compound & symmetry & system & experimental value & functional & result \\
\hline
NbC & P-6m2 & - & - & DFT (PBEsol) & C13 145.6 GPa; C33 719.6 GPa; C44 46.07 GPa \\
WS2 & - & sheet & - & DFT (PBE) & electron affinity 3.91 eV \\
PbSn4S5 & I4/mmm & +1% uniaxial strain along [001] & - & DFT (PBEsol) & E_strained − E_unstrained 1.005 meV atom⁻¹; longitudinal stress in uniaxial tension (+) or compression (−) 1.373 GPa \\
Li₂Mg₄CoAu & R-3m & - & - & DFT (PBEsol) & formation enthalpy -0.17 eV/atom \\
ZrTiN2 & R-3m & - & - & DFT (PBE) & atomic volume 10.9 Å³/atom \\
Zn2SeTe & R3m & - & ZnSe0.5Te0.5 (alloy, F-43m): band gap = 2.12 eV & rev-vdW-DF2 & calculated band-gap energy 0.41 eV \\
Au2O3 & Fdd2 & at 4 GPa & - & HSE06@PBE & calculated lowest direct bandgap 2.815 eV \\
Mn₂Co₂N & P4/mmm & +2% (110) biaxial strain & - & DFT (PBEsol) & DOS within ~0.2 eV of EF 1.258 states/eV per atom; spin polarisation of the electronic states near the Fermi level -9.39 %; maximum local spin moment 1.910 Bohr magnetons; E_strained − E_unstrained 6.668 meV atom⁻¹; ⟨σ∥⟩ (tension positive) 6.065 GPa \\